Simulation summary

crystal  space group  case  theory  result  experiment
tetragonal VReO<sub>6</sub>  P4mm  -  HSE06 hybrid DFT  theoretical least direct gap 0.74 eV  -
trigonal Ag<sub>2</sub>PdCl<sub>6</sub>  P-31m  -  r2SCAN meta-GGA  density 4.49 g/cm³; cohesive energy 2.57 eV/atom  -
V3ReOs  R3m  -  r2SCAN meta-GGA  volume 13.5 Å³ per atom  -
tetragonal SrCa<sub>3</sub>Pt  I4mm  -  r2SCAN meta-GGA  density 3.50 g/cm³; energy above competing phases 29 meV/atom; cohesive energy 3.23 eV/atom; states at Fermi level 0.55 per eV per atom  -
monoclinic Cs<sub>2</sub>I<sub>3</sub>Br  C2/m  -  r²SCAN+rVV10  formation energy -1.26 eV per atom  -
rhombohedral RbGeBr<sub>3</sub>  R3m  start: r²SCAN  G0W0@r²SCAN  least direct gap by G0W0 from r2SCAN 1.85 eV; excess of the least direct gap over the band gap by G0W0 from r2SCAN 0.00 eV  -
NaSc₄Se₅  No. 87  -  r²SCAN+rVV10  net magnetic moment 0.00 μB per atom  -
monoclinic Si<sub>6</sub>IBr  Pm  spin-unpolarized  r²SCAN+D4  density 3.21 g/cm³  -
rock-salt SrO  -  -  r²SCAN+rVV10  theoretical band gap 3.75 eV  band gap 5.8 eV
monoclinic ZrTe<sub>2</sub>I<sub>2</sub>  C2/m  -  r²SCAN+rVV10  theoretical least direct gap 0.79 eV  -
zinc-blende CdS  -  -  HSE06+D3  net magnetic moment 0.00 μB per atom  -
Na2BiCuCl6  R3  -  r²SCAN+rVV10  net magnetic moment 0.00 μB per atom  -
SrPr4Pt5  Cmcm  -  BEEF-vdW  formation energy -1.07 eV per atom  -
tetragonal BaAgGe<sub>3</sub>  I4mm  -  r2SCAN meta-GGA  net magnetic moment 0.00 μB per atom  -
orthorhombic CaAgSb  Pnma  -  r2SCAN meta-GGA  mean electron effective mass 0.54 electron masses  -
SrAcPt₂Sb₂  No. 164  -  phonons alone in r²SCAN, at 300 K  mean free path of electrons at 300 K in r2SCAN 14.2 nm  -